compound; system; functional; remark; result
the reaction CH3* → CH2* + H* on Si-terminated Mo5Si3(110); -; optB88-vdW//rev-vdW-DF2; not checked against measurements; reaction energy for separately adsorbed reactants and products -0.02 eV
β-Si3N4(0001) surface with 6.0 NH2/nm² and 6.0 NH/nm²; "reaction N-Zr(NMe2)3* + NH3 + NH3 → N-Zr(NH2)(NMe2)2* + HNMe2 + NH3 (co-reactant's ligand exchange; following N-H* + Zr(NMe2)4 → N-Zr(NMe2)3* + HNMe2; the grafted Zr is bonded to one NH and one NH2 of the surface), simulation cell of area 1.50 nm²"; RPBE//r2SCAN+rVV10; not checked against measurements; "reaction energy from separated reactants to separated products -0.49 eV; reaction energy from separated reactants to separated products at the most favorable site found -0.39 eV; ΔE (separated reactants → adsorbed products, before desorption) 0.08 eV; desorption energy of the two gas-phase products -0.57 eV"
fragmentation Ta(CH3)2(NH2)Cl2(a) → Ta(CH3)2Cl2(a) + NH2(a) on (10-11)-oriented ε-TaN with nitrogen termination; -; optB88-vdW//rev-vdW-DF2; "this method puts whole depositions too far uphill; a bond is so stretched that an adsorbate may be little more than its pieces"; reaction energy for separately adsorbed reactants and products -0.73 eV
AlN(10-10), with one NH2 on each top Al and one H on each top N; "reaction N-H* + N-Ta(NH2)4* → (N)2Ta(NH2)3* + NH3 (condensation; following N-H* + TaCl5 → N-TaCl4* + HCl and then N-TaCl4* + NH3 → N-TaCl3(NH2)* + HCl and then N-TaCl3(NH2)* + NH3 → N-TaCl2(NH2)2* + HCl and then N-TaCl2(NH2)2* + NH3 → N-TaCl(NH2)3* + HCl and then N-TaCl(NH2)3* + NH3 → N-Ta(NH2)4* + HCl; the grafted Ta is bonded to one N of the surface), 0.93 nm² cell"; HSE06-D3(BJ)//r2SCAN+rVV10; "not checked against measurements; a surface group had already gained or lost an atom, unlike in the equation; the initial surface has a lower form; the starting fragment isn't quite the equation's"; "reaction energy ΔE_r to the isolated products 0.99 eV; reaction energy to infinitely separated products (best site among those sampled) 0.09 eV; ΔE_r to the adsorbed product state, prior to desorption 0.01 eV"
amorphous phase of Si4O5N2; reaction Si-O + HBr → Si-Br + H-O of one molecule with one Si-O bond, at a typical Si–O–Si linkage of 149°, breaking bond 1.61 Å, target Si bonded to 3 O and 1 N, leaving O to 2 Si; rev-vdW-DF2 on r2SCAN+rVV10 geometries; "the same calculation in r2SCAN+rVV10 missed its lab check on reaction energies; a learned potential made the glass; the attacked bond doesn't fully break"; reaction energy relative to the gas-phase molecule and the pristine glass (negative = exothermic) 1.85 eV
reaction Ir(C2H4)2(acac)* → Ir(CH3C(O)CHC(CH2)O)(C2H4)2* + H* on Ir(100); acac: acetylacetonate; rev-vdW-DF2; "this method puts whole depositions too far uphill; a bond is so stretched that an adsorbate may be little more than its pieces"; reaction energy for separately adsorbed reactants and products -0.86 eV
reaction Al(acac)Cl2* → Al(acac)Cl* + Cl* on Al/Cu-terminated η2-CuAl(001) (axes b < c < a); acac: acetylacetonate; rev-vdW-DF2; this method puts whole depositions too far uphill; reaction energy for separately adsorbed reactants and products -0.25 eV
Si(110), with one H on each top Si atom; "etch step (*Si)SiH3 + *Si-H → *Si-*Si + SiH4(g) (SiH4 leaving, with a neighbour's H; once the site has reacted with 2 H2), 1.25 nm² cell"; RPBE//r2SCAN+rVV10; "r2SCAN+rVV10 missed its lab check on desorption; may include the relief of strain in an etched pit"; "energy of reaction to form the isolated products -0.87 eV; energy required to desorb the volatile reaction product -0.24 eV"
reaction SiH3Cl* → SiH2Cl* + H* on Si-terminated NbSi2(10-12) precovered with 7.8 CH3O per nm²; A = 1.53 nm²; optB88-vdW//rev-vdW-DF2; "not checked against measurements; the surface itself rearranges; an adsorbed state may be short-lived; it may split as it lands"; reaction energy for separately adsorbed reactants and products 0.25 eV
TaBr* dissociation to Ta* + Br* on Al-terminated Al3Ta(110) at a preadsorbed I density of 2.9 nm⁻²; A = 1.4 nm²; rev-vdW-DF2; "this method puts whole depositions too far uphill; an adsorbed state may be short-lived"; reaction energy for separately adsorbed reactants and products 0.12 eV
otherwise H-covered diamond(001)-2×1; reaction F* + H* → HF(g) (recombinative desorption) at the two atoms of one dimer (C-F and C-H), 1.01 nm² cell; rev-vdW-DF2//r2SCAN+rVV10; not checked against measurements; "reaction energy ΔE_r to the isolated products 2.94 eV; ΔE_r to the adsorbed product state, prior to desorption 2.48 eV; E_des (product) 0.45 eV"
non-crystalline SiO2 with 4.1 F atoms per square nanometre; "etch step (*O)SiF3 + H(g) → *O• + SiHF3(g) (H• breaking the last Si-O back bond, from the Si side; once the site has reacted with 2 HF), initial Si site coordination: 3 F at 1.56/1.57/1.57 Å + 1 O at 1.60 Å, A_cell = 1.45 nm²"; rev-vdW-DF2//r2SCAN+rVV10; "not checked against measurements; one patch of a glass that a learned potential made; one site of one small amorphous model; other bonds change too; the surface is metastable, as it has a lower form"; "reaction energy from the separated reactants to the separated products 1.93 eV; reaction energy before product desorption, relative to the separated reactants 1.51 eV; reaction energy of the product desorption step 0.43 eV"